Calculated properties

When the (0001) surface plane of KTaWMoSe6 (#174) is calculated with r2SCAN+rVV10, the surface energy σ is 0.33 J m⁻². We ran r2SCANh on Sr3Nd4O9 (#12) (remark: 4f moments left out) and found that its net magnetization is 0.00 Bohr magnetons per atom. We ran r2SCAN+rVV10 on Zr4NbMo12SbO48 (P3) and found that its theoretical band gap E_g is 2.24 eV. We ran r2SCAN+rVV10 on the (141) surface plane of Li3Zn4In2AlS10 (#1) and found that its surface energy σ is 0.73 J m⁻². We ran r2SCAN+rVV10 on NaCaSb (#216) and found that its shear modulus is 19 GPa and its elastic modulus is 47 GPa. When the (001) surface plane of Ru2AlGeSi (#123) is calculated with DFT-r2SCAN, the surface energy σ is 1.42 J m⁻². We ran DFT-PBEsol on the (102) surface of NbMo2O3 (P4/mmm) and found that its surface energy σ is 2.09 J m⁻². We ran r2SCAN+U+rVV10 on the (110) surface plane of Cu3O2(BO3) (#14) and found that its surface energy σ is 0.93 J m⁻². We ran DFT-r2SCAN on Li2IrO3 (#15) and found that its E_form is -1.56 eV atom⁻¹. We ran RPBE on Ni2Ga2Al (#164) (slab: large) (remark: −0.24 eV and −0.25 eV on other faces) and found that its H adsorption energy (RPBE) is 0.06 eV. We ran DFT-PBEsol on the (310) surface of A15 V3Sb (Pm-3n) and found that its vacuum work function is 4.10 eV. When KVO2(OH)2 (#43) is calculated with DFT-r2SCAN, the cell volume per atom is 13.4 A^3/atom. We ran r2SCAN+U on RaNiP2O7 (#14) (remark: the magnetic order is undecided) and found that its largest atom-resolved magnetic moment is 1.72 μB, its spontaneous magnetization is 0.00 T and its ferromagnetic stabilization energy relative to the lowest competing magnetic order is -1 meV per magnetic atom. We ran DFT-HSE06 on La2HfO5 (#62) and found that its theoretical band gap E_g is 5.59 eV. When K8PdI6 (#225) is calculated with DFT-HSE06, the theoretical direct gap E_g^dir is 2.09 eV and the theoretical E_gap with SO coupling is 1.75 eV. We ran DFT-r2SCAN on NbGe (P213) and found that its mean formation energy of a set of vacancies is 2.62 eV.